We ran GGA-PBEsol on the neutral Si(Ge) defect (next to 1 Ge, 2 Si and 1 Sn) in SnGe2Si13 [Cm] (supercell of 32 atoms) and found that its average nearest-neighbor outward relaxation at the defect site is -0.033 Å and its largest host-atom relaxation distance is 0.042 Å.
We ran r²SCAN on a neutral Ni vacancy (site 2 of 4) in V2Ni9Ge [P4/mmm] (48-atom cell) and found that its average nearest-neighbor outward relaxation at the defect site is -0.028 Å and its largest host-atom relaxation distance is 0.092 Å.
When a neutral Mn vacancy in MnAu5Al [P4/mmm] (28-atom cell) is calculated with r²SCAN, the average nearest-neighbor outward relaxation at the defect site is -0.028 Å and the largest host-atom relaxation distance is 0.046 Å.
When the neutral V(Mg) defect in MgLa2YO [P4/mmm] (supercell of 40 atoms) is calculated with r²SCAN, the average nearest-neighbor outward relaxation at the defect site is 0.002 Å and the largest host-atom relaxation distance is 0.221 Å.
We ran GGA-PBEsol on a neutral Sc-on-Au antisite (4-fold site) in SrMg2ScAu4 [R-3m] (32-atom cell) and found that its average nearest-neighbor outward relaxation at the defect site is -0.113 Å and its largest host-atom relaxation distance is 0.454 Å.
We ran r²SCAN on a neutral Ge-on-Ga antisite in V5GaGe2 [C2/c] (32-atom cell) and found that its average nearest-neighbor outward relaxation at the defect site is -0.008 Å and its largest host-atom relaxation distance is 0.020 Å.
We ran r²SCAN on the neutral V(Ge) defect in Ti3Ir2Ge3 [P-62m] (supercell of 24 atoms) and found that its average nearest-neighbor outward relaxation at the defect site is -0.029 Å and its largest host-atom relaxation distance is 0.200 Å.
We ran r²SCAN on the neutral Pb(Se) defect (site 1 of 2) in Pb5Se3Te2 [Immm] (supercell of 30 atoms) and found that its average nearest-neighbor outward relaxation at the defect site is 0.060 Å and its largest host-atom relaxation distance is 0.198 Å.
When the neutral V(Co) defect in CoAl5 [I4/mcm] (supercell of 24 atoms) is calculated with r²SCAN, the average nearest-neighbor outward relaxation at the defect site is 0.024 Å and the largest host-atom relaxation distance is 0.066 Å.
We ran r²SCAN on the neutral V(Ba) defect in Ba2Au3Sn4Ge [P-4m2] (supercell of 30 atoms) and found that its average nearest-neighbor outward relaxation at the defect site is -0.025 Å and its largest host-atom relaxation distance is 0.105 Å.
We ran r²SCAN on the neutral V(Sn) defect in YNbSn [P4/nmm] (supercell of 24 atoms) and found that its average nearest-neighbor outward relaxation at the defect site is -0.058 Å and its largest host-atom relaxation distance is 0.109 Å.
When the neutral V(Ge) defect (site 3 of 3) in Nb2W2Ge3Si5 [Pmm2] (supercell of 24 atoms) is calculated with r²SCAN, the average nearest-neighbor outward relaxation at the defect site is -0.015 Å and the largest host-atom relaxation distance is 0.109 Å.
We ran r²SCAN on a neutral Sc vacancy (site 2 of 2) in Sc6ZnSe5 [C2/m] (36-atom cell) and found that its average nearest-neighbor outward relaxation at the defect site is -0.013 Å and its largest host-atom relaxation distance is 0.095 Å.
When a neutral As vacancy (site 2 of 2) in In3AlP3As [Cm] (32-atom cell) is calculated with r²SCAN, the average nearest-neighbor outward relaxation at the defect site is -0.087 Å and the largest host-atom relaxation distance is 0.649 Å.
When the neutral Cu(Mn) defect in Y2MnCuC [P4/mmm] (supercell of 30 atoms) is calculated with r²SCAN (remark: not the ground state), the average nearest-neighbor outward relaxation at the defect site is -0.015 Å and the largest host-atom relaxation distance is 0.036 Å.
We ran r²SCAN on a neutral Pt vacancy in WPt4Cu3 [C2/m] (32-atom cell) and found that its average nearest-neighbor outward relaxation at the defect site is -0.057 Å and its largest host-atom relaxation distance is 0.082 Å.